bare (111)-oriented nickel surface, ordered monolayer of the carboxylic acid C7H5F9O2 (R-COOH → RCOO* + ½ H2, R = 1H,1H,2H,2H-perfluorohexyl), 3.21 molecules per nm², 1 per cell by rev-vdW-DF2 (remark: not checked against measurements; uncertain by about 0.2 μB) => FM slab spin moment difference, coated minus uncoated 0.1 μB per molecule
otherwise H-terminated Si(110), band of the bend of SiH bonded to three Si (mixed with the bend of SiH bonded to Ge and two Si; 2 modes per cell) at the reacting site after the step SiH2Cl2(g) → SiHCl2* + H* (at two bonded surface atoms (bare Ge and bare Ge)), 1.3 nm² cell by r2SCAN+rVV10 (remark: not checked against measurements; the product may have lower forms) => absolute IR intensity A per cell (E-field perpendicular to the surface) 0.9 km/mol
CdSe:Br (wurtzite, P6₃mc) with Br replacing 1.39% of the Se atoms (2.4×10²⁰ cm⁻³), periodic array of neutral dopants, at the undoped r2SCAN+rVV10 lattice, no spin-orbit coupling by LAK on r2SCAN geometries (remark: not checked against measurements) => number of free electrons per dopant atom 1
α-quartz SiO2 (P3221), F on O's site next to a vacancy of O, net spin 1 μB at charge 0 and 0 μB at charge -1, in a metastable form at charge 0 by r2SCAN + one-dimensional multiphonon theory with HSE06 coupling (remark: it has rearranged away from the named sites; one vibration describes it poorly; near or past the s-wave limit, so it only shows fast capture; such values missed their lab check badly, and real capture can be far faster) => electron-capture cross section of the 0 charge state at room temperature, direct multiphonon process 3.2e-13 cm²
gaseous SiCl2(OiPr), name: dichloro(isopropoxo)silicon by G0W0@ωB97X-D3(BJ)//ωB97X-D3(BJ) (remark: not checked against measurements) => E_B of occupied level 13 (numbered from the HOMO, degenerate levels grouped) 14.5 eV, E_B of occupied level 14 (numbered from the HOMO, degenerate levels grouped) 15.5 eV, E_B of occupied level 15 (numbered from the HOMO, degenerate levels grouped) 15.8 eV, E_B of occupied level 16 (numbered from the HOMO, degenerate levels grouped) 16.1 eV, E_B of occupied level 17 (numbered from the HOMO, degenerate levels grouped) 16.3 eV, E_B of occupied level 18 (numbered from the HOMO, degenerate levels grouped) 18.0 eV
initially bare Ge(100), with buckled dimers (p(2×2)), then modified (added O: 0.8 per nm²), recoil ejection of O from the surface, kick along the outward normal to the O atom, which has 2 O-Ge bonds to the surface and is outermost, 1.28 nm² cell at 0 K by r2SCAN+rVV10 on r2SCAN geometries (remark: the same calculation in r2SCAN missed its lab check on differences between elements' cohesive energies) => unrelaxed binding energy of O (cost of removal as a neutral atom, all atoms fixed) 6.18 eV
heavily titanium-doped ZnO (P63mc, 6.25% of the zinc replaced, 2.6×10²¹ dopant atoms/cm³), periodic array of neutral dopants, at the undoped r2SCAN lattice, site symmetry m, no spin-orbit coupling by HSE06 on r2SCAN geometries (remark: this method missed its lab check; another form is close in energy, and other methods may prefer it) => Fermi energy E_F above the valence-band maximum (VBM) 4.089 eV, blue shift of the absorption edge 1.801 eV, m*_opt (electrons) 0.547 m0, unscreened plasma frequency 2.58 eV
amorphous In-Ga-Zn oxide (In:Ga:Zn = 3:1:1), O atom (neighbours Ga at 1.88 Å (which has 5 O), Zn at 1.95 Å (4 O), In at 2.11 Å (6 O); 2.21 Å from the defect) at an O vacancy (charge +2; the missing O was bonded to 1 In and 2 Ga; nearest metals Ga at 2.1 Å, Ga at 2.2 Å, In at 2.8 Å, In at 3.4 Å and In at 3.5 Å) by r2SCAN with a full core hole (remark: such values missed their lab check; a learned potential made the glass) => change in oxygen K-edge X-ray absorption onset energy from that of the same atom without the defect 0.06 eV, centre-of-gravity shift of the O K-edge absorption spectrum with respect to the same atom in the defect-free cell -0.28 eV
Pca2_1 Hf0.5Zr0.5O2(001) ferroelectric capacitor with Si-terminated CoSi2(001) electrodes under short-circuit boundary conditions, 8 cation planes thick, ordered alloy, fluorite-type CoSi2 strained to fit the film, abrupt single-domain model, polarization counted from cubic fluorite, with 1/2 H added for each outermost cation at its top interface, polarized away from the top interface by LDA on r2SCAN+rVV10 geometries (remark: not checked against measurements; the electrode is strained by up to 5.1%; includes any change in the interface's reconstruction) => energy change from the stoichiometric interface, relative to H2 at 0 K, uncorrected -0.60 eV per H added
cubic indium sesquioxide, In-site Zr complexed with In-site Zn, charge +1, spin 1/2, on the In site with 6 O at a mean 2.19 Å and the In site with 6 O at a mean 2.19 Å, about C1 symmetry, nucleus: O with 3 In at 2.17 to 2.27 Å, with the most spin by HSE06 => l = 1 component of the spin population in the atom's PAW sphere 0.672 electrons
bare (111)-oriented rhodium surface, surface Rh atom (bonded to 9 Rh, and to W of the adsorbate; 0.1 Å below the adsorbate-free surface's top heavy atom) beside intact adsorbed WCl5, coverage 1.01 per nm² by r2SCAN on r2SCAN+rVV10 geometries (remark: includes a rearrangement of the slab; may be in another magnetic state; at best metastable, as a reacted form is lower) => ground-state q_Bader(Rh) -0.11 e, atoms-in-molecules (AIM) charge on Rh with the core vacancy present and its charge counted -0.21 e
wurtzite aluminum nitride (P6_3mc), Al-site Zn complexed with Al-site Ti, in its lowest form at each charge by DD-r2SCAN (remark: not checked against measurements) => relaxation volume (charge state -1, electron reservoir at the VBM) 8.8 Å³, V_rel (q = -1, E_F = CBM) 1.8 Å³, dE_f/dε_∥ ((001) biaxial strain, tension positive, charge state -1, E_F = E_VBM) -353 meV/%, strain derivative of the defect formation energy for uniaxial stress along [100] (tensile strain positive), charge state -1, E_F at the VBM, minimum over defect orientations -128 meV/%, upper limit over orientations of the formation energy vs. tensile strain slope, uniaxial stress along [100], charge -1, Fermi energy at the valence band edge -120 meV/%
TaN (P-6m2), Cd migration by the vacancy mechanism, on N's site, paired with a vacancy of N by PBEsol on r2SCAN geometries (remark: the same calculation in r2SCAN missed its lab check; may not be converged with the cell's size; a structure wasn't relaxed in its final electronic state) => extrinsic diffusion activation energy (fixed vacancy concentration) 2.59 eV
ZnSe (F-43m) with Cu on 6.25% of the Zn sites (1.4×10²¹ cm⁻³), periodic array of neutral dopants, at the undoped r2SCAN lattice, no spin-orbit coupling by LAK on r2SCAN geometries (remark: not checked against measurements; its carriers are neither clearly free nor bound; the valence band edge is ill-defined) => calculated mean energy of the minority-spin in-gap impurity band above the valence band maximum 0.15 eV, calculated minority-spin in-gap impurity band minimum (energy above the VBM) -0.03 eV, calculated energy from the top of the valence band to the top of the minority-spin impurity band within the bandgap 0.38 eV, fractional occupancy of the in-gap impurity band in the minority-spin channel 55 %, in-gap IB weight on Cu (minority spin, ↓) 46 %, percentage of the dopant-induced minority-spin band in the gap residing on the atoms next to copper 28 %
bare rutile TiO2(110), ordered monolayer of the phosphonic acid C18H39O3P (R-PO(OH)2 → RPO3H* + H*, R = octadecyl, H* on a surface anion) by rev-vdW-DF2 (remark: not checked against measurements; sensitive to the slab's thickness; a small difference, which magnifies errors; at one density or more, not every molecule is bonded to the surface; at one density or more, protons moved, so the layer isn't quite the equation's product) => grafting energy per additional molecule between grafting densities of 3.49 and 5.23 nm⁻² (negative = favourable) -2.1 eV
BPSG with an atomic ratio B:P:Si = 3:2:14 (modeled as Si28B6P4O75), reaction Si-O + CH3OH → Si-OCH3 + H-O of one molecule with one Si-O bond, at one 1.61 Å bond picked as typical, with the attacked Si bonded to 4 O, and the leaving O to 2 Si at an angle of 137° to the bond, in the product by r2SCAN+rVV10 (remark: the glass is a bond-switching model) => r(Si_attacked–O_leaving) 4.19 Å, interatomic distance from the attacked Si center to the O of the reacting molecule 1.62 Å, internuclear distance r from the transferred H to the O of the attacking molecule 2.89 Å, distance between the leaving-group oxygen and the transferring hydrogen 0.97 Å
fourth TS on the aqueous pathway for H2F3⁻-induced Si–O bond cleavage in the Si(OH)F2–OSi(OH)3 cluster representing SiO2, 3 further explicit waters, etchant at 1 mol/L, associative path; at this point: H transfer by B3LYP-D4/C-PCM => Si-O bond distance (bond to the leaving group) 1.868 Å, imaginary frequency (absolute value) 384 cm^-1
AlH(CH3)2I(ads) → Al(CH3)2I(ads) + H(ads) on Al/Cu-terminated θ-CuAl2(101) by harmonic transition-state theory on r2SCAN+rVV10//rev-vdW-DF2 (remark: the same calculation in rev-vdW-DF2 missed its lab check on barriers; an adsorbate has partly split; the barrier may be far too high, as the path may not begin at the reactant's lowest pose; the path may not begin at the reactant's pose; no saddle was found on the path) => log10 of the reverse rate coefficient in s⁻¹ per surface site at 300 °C, for unit coverages of the reacting species 10.3
cubic scandium(III) oxide, Sc-site vanadium, on the 24d site with 6 O neighbours at a mean 2.12 Å by DD-RSH-CAM (remark: this charge state isn't settled) => distance between V and its nearest neighbor O in the +2 charge state 1.82 Å, V off-site displacement, q = +2 0.02 Å, distance between V and its nearest neighbor O in the +1 charge state 1.88 Å, V off-site displacement, q = +1 0.01 Å, distance between V and its nearest neighbor O in the 0 charge state 2.02 Å, V off-site displacement, q = 0 0.01 Å
niobium disilicide (P6_222), free-standing wire, 1.01 nm across and running along [0001],, 36 atoms per repeat, as Nb12Si24 by PBEsol on rescaled r2SCAN geometries (remark: this method missed its lab check on elements' work functions; partly reconstructed from the ideal cut) => WF 4.18 eV
amorphous In-Ga-O with In:Ga = 1:1, O atom (bonded to 1 In and 3 Ga; to 1 In and 2 Ga without the defect; 2.61 Å from the defect) at interstitial H (charge -1; as H on metal; nearest metals Ga at 1.7 Å, Ga at 2.0 Å, In at 3.1 Å, In at 3.1 Å and In at 3.3 Å) by LAK on r2SCAN geometries (remark: such values missed their lab check; a learned potential made the glass; usually not the lowest form at this charge) => nuclear quadrupole coupling constant C_Q of ¹⁷O 3.76 MHz
γ-InSe (R3m) with P on 6.25% of the Se sites (1.1×10²¹ cm⁻³), bulk layered crystal, periodic array of neutral dopants, site beside 3 In (in its layer's lower half, along z), at the undoped r2SCAN+rVV10 lattice, site symmetry 3m, no spin-orbit coupling by LAK on r2SCAN+rVV10 geometries (remark: not checked against measurements; another form is close in energy, and other methods may prefer it) => valence band maximum minus Fermi energy for the pristine crystal with an equal number of holes in the rigid-band picture 0.462 eV, DOS(E_F) of the pristine host under equivalent rigid-band hole doping 4.1e+21 per eV per cm³
pristine m-ZrO2(-111), ordered monolayer of the phosphonic acid C6H2F5O3P (R-PO(OH)2 → RPO3H* + H*, R = pentafluorophenyl, H* on a surface anion), 3.38 molecules per nm², 3 per cell by optB88-vdW on rev-vdW-DF2 geometries (remark: this kind of calculation missed its lab check; such changes were mostly too negative; protons moved, so the layer isn't quite the equation's product) => work function shift relative to the uncoated surface, from the vacuum potential step in the absence of band bending 0.37 eV
GaAs(110), with one OH on each top Ga and one H on each top As, Ti atom (in Cl3Ti; bonded to 3 Cl, and to O of the surface) of the adsorbed product of the step O-H* + TiCl4 → O-TiCl3* + HCl, coverage 0.74 per nm² by r2SCAN on r2SCAN+rVV10 geometries (remark: the surface is metastable, as it has a lower form; the product may have lower forms; less sure, as electrons probably drifted into a level that the hole pulls down) => atoms-in-molecules (AIM) charge on Ti with the core vacancy present and its charge counted 1.80 e, Bader electrons gained by the adsorbate upon core-hole creation (overestimates the charge transfer) 0.70